Computed values

| Compound | Space group | System | Functional | Remark | Result |
|---|---|---|---|---|---|
| wurtzite aluminum nitride | P6_3mc | nearest-neighbor H_i–V_Al pair, charge 0, spin 1, about Cs symmetry, nucleus: Al with 4 N at 1.83 to 1.92 Å, 3.15 Å from the atom with the most spin, mean of 2 alike | PBEsol on HSE06 geometries | the isotropic part lacks core polarization | ²⁷Al Fermi contact coupling A_iso -5.79 MHz; b(²⁷Al) = (A∥ − A_iso)/2 -0.34 MHz |
| InGaZnO4 (amorphous) | - | O atom (bonded to 1 In, 1 Ga and 1 Zn; 3.99 Å from the defect) at interstitial H (charge +1; as a hydroxyl; nearest metals Zn at 2.3 Å, Zn at 2.5 Å, In at 2.5 Å, In at 2.6 Å and In at 2.8 Å) | r2SCAN meta-GGA | such values missed their lab check; a learned potential made the glass | ¹⁷O QCC (C_Q) 4.49 MHz; EFG asymmetry parameter η 0.85 |
| an isolated pair of neutral Fe and Xe atoms | - | lowest electronic state found, relative to the separate atoms | scalar-relativistic Hartree-Fock | not checked against measurements | energy relative to the separated atoms at R = 0.3 Å 8693.3 eV; energy relative to the separated atoms at R = 0.35 Å 5878.2 eV; energy relative to the separated atoms at R = 0.4 Å 4127.4 eV; energy relative to the separated atoms at R = 0.45 Å 2962.0 eV; energy relative to the separated atoms at R = 0.5 Å 2121.3 eV; energy relative to the separated atoms at R = 0.6 Å 1145.8 eV |
| Ga2O3 (amorphous) | - | O atom (neighbours Ga at 1.82 Å (which has 4 O), Ga at 1.84 Å (5 O), Ga at 1.85 Å (4 O)), quenched structure 1, no defects, broadening of 1 eV, energy axis shifted so the ZnO peak matches experiment | LAK with a full core hole on r2SCAN geometries | not checked against measurements; a learned potential made the glass | O K-edge XAS peak cross-section (1st of 2 peaks) 1.26 Mb; σ_peak (O K-edge, 2nd of 2 peaks) 0.34 Mb |
| amorphous Si2N2O | - | one H2 molecule, at one cell's bottleneck, in a ring of 5 Si, 3 N and 2 O atoms, centred 1.5 Å from the nearest atom of the undisturbed glass, closest contact H to O 1.89 Å | r2SCAN on r2SCAN+rVV10 geometries | not checked against measurements; a learned potential made the glass | permeation activation energy EP (maximum along the most favorable pathway through the glass, measured from the free gas) 2.04 eV; ETS − E_min for diffusion (TS: highest point of the easiest path through the glass, min: lowest-energy site) 1.99 eV |
| silanol-terminated alpha-quartz SiO2(0001) (9.7 OH nm⁻², all geminal) | - | ordered monolayer of the silanetriol C11H24O3Si (O-H* + R-Si(OH)3 → O-Si(OH)2R* + H2O, R = undec-10-enyl), packing density 4.87 molecules/nm², 1 per supercell | rev-vdW-DF2 | not checked against measurements; the silanes aren't cross-linked; includes a rearrangement of the surface | ΔE_rxn per molecule (vs uncoated surface + gas, negative if favourable) -1.21 eV; reaction energy per unit area relative to the uncoated surface and gas-phase molecules (negative = favorable) -5.9 eV/nm² |
| gas-phase dissociative ionization e⁻ + Hf(NMe2)3(NEtMe) → Hf(NMe2)2(NEtMe)⁺ + NMe2 + 2 e⁻ | - | - | B2GP-PLYP-D3(BJ)//ωB97X-D3(BJ) | not checked against measurements | thermochemical threshold at 0 K 9.34 eV |
| the gas-phase reaction HfCp2Me2 + NH3 → HfCpMe2(NH2) + CpH | - | - | transition-state theory on CCSD(T)//PBE0-D3(BJ) | not checked against measurements; the barrier from the reactants' complex may be much higher | common logarithm of the pseudo-unimolecular rate constant in s⁻¹ at 200 °C with the co-reactant at 100 Pa -13.6; common logarithm of the pseudo-unimolecular rate constant in s⁻¹ at 300 °C with the co-reactant at 100 Pa -10.8; common logarithm of the pseudo-unimolecular rate constant in s⁻¹ at 400 °C with the co-reactant at 100 Pa -8.7 |
| the reaction AlHCl2* → AlHCl* + Cl* on Al/Co-terminated CoAl(110) | - | - | optB88-vdW//rev-vdW-DF2 | the same calculation in rev-vdW-DF2 missed its lab check | activation barrier relative to the adsorbed reactant 0.16 eV; transition-state level on the energy profile, with the gas-phase reactant as zero -2.51 eV |
| 5-layer stack of BN in Ab Bc Ca Bc Cb stacking | - | stacking notation starts at the bottom, capitals mark anions | optB86b-vdW | not checked against measurements | vertical distance between the adjacent surface atomic planes of layers 1 and 2, counted from the bottom 3.258 Å; vertical distance between the adjacent surface atomic planes of layers 2 and 3, counted from the bottom 3.249 Å; vertical distance between the adjacent surface atomic planes of layers 3 and 4, counted from the bottom 3.247 Å; vertical distance between the adjacent surface atomic planes of layers 4 and 5, counted from the bottom 3.271 Å |
| Ir(111), with a quarter layer of O in fcc hollows (2×2) | - | surface Ir atom (bonded to O and 9 Ir, and to Hf of the adsorbate; 1.3 Å below the adsorbate-free surface's top heavy atom) beside intact adsorbed Hf(NMe2)4, coverage 0.98 per nm² | RPBE ΔSCF on r2SCAN+rVV10 geometries | its lab check passed, but had no case like this | Ir 4f7/2 binding energy (referenced to the Fermi level, calibrated to one measured line) 60.70 eV; Ir 4f7/2 binding energy shift relative to the substrate peak -0.11 eV |
| anatase TiO2 | I41/amd | Cu migration by the interstitial mechanism, path: the lowest for long-range travel, charge +2 | r2SCAN meta-GGA | the supercell may bias an open shell's anisotropy; not checked against measurements | rate of change of the diffusion barrier with equibiaxial tensile strain in the (001) plane 30 meV/%; lowest (signed) strain coefficient of the migration energy among orientations, under uniaxial tension along [100] -56 meV/%; maximum strain derivative of the migration barrier over orientations, uniaxial stress along [100] (tensile strain positive) 80 meV/% |
| an O vacancy in amorphous In-Ga-Zn oxide (In:Ga:Zn = 3:1:1) | - | - | r2SCAN meta-GGA | a learned potential made the glass; probably too shallow; leaves out levels buried in the valence band; some of its traps are shallow in r2SCAN, and may ionise in a larger cell | site-to-site standard deviation of the filled Kohn-Sham defect level, q = 0 0.32 eV |
| Ga2Ir | Cmcm | relaxed using the r2SCAN functional, a the shortest axis and b the longest | DFT (PBEsol) | - | (ρ₀λ)_a, constant mean free path 9.51 ×10⁻¹⁶ Ω m²; resistivity–mean free path product for transport along b, constant-λ approximation 59.4 ×10⁻¹⁶ Ω m²; c-axis ρ₀λ figure of merit in the constant-mean-free-path approximation 52.5 ×10⁻¹⁶ Ω m²; ρ0λ from the directionally averaged conductivity in the constant-mean-free-path approximation 21.3 ×10⁻¹⁶ Ω m² |
| Σ5 (110)_1/(7-10)_2 ATGB (rotation axis [001]) in FCC Rh | - | - | r2SCAN meta-GGA | not checked against measurements | W_sep (work of separation) 3.96 J/m^2 |
| layered hexagonal (held flat) Al0.67Sc0.33N with Ga on 16.7% of the cation sites | - | clamped to the wurtzite phase's (0001) plane at 0% biaxial strain, one quasi-random Al24Sc16Ga8N48 cell | r2SCAN meta-GGA | not checked against measurements | energy relative to the wurtzite film 276.8 meV per formula unit |
| gaseous Zr(CH2Ph)(NMe2)3 | - | - | PBE0-D3(BJ) | - | d(Zr-C), centre to ligand 2.297 Å; d(Zr-N), centre to ligand 2.032 Å; IAO charge on the central Zr 1.36 e; net atomic charge of the central zirconium atom by Bader partitioning 2.32 e |
| (0001) surface of β-Si3N4 with 6.0 NH2 nm⁻² and 6.0 NH nm⁻² | - | etch step (*N)SiF3 + PF5(g) → *N(PF4) + SiF4(g) (PF5 breaking the last Si-N back bond; once the site has reacted with 2 HF; the site also has a dative bond), cell area 1.50 nm² | rev-vdW-DF2//r2SCAN+rVV10 | r2SCAN+rVV10 missed its lab check on barriers; a higher saddle may lie on the way; other bonds change too; the by-product is still bonded; the reference surface relaxed to a lower form | energy barrier of the back reaction from the adsorbed products 1.25 eV |
| adsorbed SiCl3OC(CH3)(CHC(CH3)(O)) on PtSi(011) (Si termination, lattice parameters b < a < c) | - | - | detailed balance with unit sticking on optB88-vdW//rev-vdW-DF2 | the same calculation in rev-vdW-DF2 missed its lab check on binding energies; a lower, chelated state may have been missed | lg(k_des/s⁻¹) at T = 200 °C -9.0; lg(k_des/s⁻¹) at T = 300 °C -4.1; lg(k_des/s⁻¹) at T = 400 °C -0.7 |
| third transition state in the aqueous cleavage of the Si-N bond of Si(OH)3-N(SiH3)2 (a cluster model of silicon nitride) by two HF | - | 3 further explicit waters, etchant at 1 mol/L, its parts already together, associative path; at this point: H transfer | B3LYP-D4/C-PCM | - | Si(central)–N(leaving) bond length 1.823 Å; magnitude of the imaginary wavenumber 608 cm⁻¹ |
| single Ir atom on freestanding 1H-MoSe2 monolayer with one Se vacancy in the top Se layer | - | at the site where it settles coming from above | r2SCAN+rVV10 | - | electrons lost by Ir according to Bader charge analysis -0.46 e; Hirshfeld spin moment of Ir 0.62 Bohr magnetons; N↑ − N↓ 1 Bohr magnetons; minimum Ir–Mo separation 2.50 Å |
| gaseous HfCl4(NHMe2) | - | name: tetrachloro(dimethylamine)hafnium | ωB97X-D3(BJ) | - | energy of zero-point vibrations 2.764 eV |
| gaseous SiF3(OEt) | - | name: ethoxytrifluorosilane | ωB97M-V//ωB97X-D3(BJ) | - | O 2p contribution to the hole orbital after ionisation without geometry relaxation 55 %; H 1s contribution to the hole orbital after ionisation without geometry relaxation 23 %; C 2p contribution to the hole orbital after ionisation without geometry relaxation 15 %; root-mean-square radius of the orbital emptied on vertical ionisation 1.5 Å |
| isolated Si⁰–Cr⁰ atom pair | - | lowest state found, a positive value means Cr is the positive end of the dipole | scalar-relativistic r2SCAN | - | net electric dipole at a pair distance of 1.6 Å 1.43 D; net electric dipole at a pair distance of 1.8 Å 2.19 D; net electric dipole at a pair distance of 2 Å 2.81 D |